Computed values

Q: What does PBEsol give for the F_O defect (next to 2 Ti) in Ba3 O9 Ti2 Zr1 (Cmm2, #35) (1 in 18)?
A: The substitution energy is -0.18 eV.

Task: estimate the PBE result for ε-tantalum nitride (P-62m, #189).
Answer: density of states within about 0.2 eV of the Fermi energy 0.090 states/eV per atom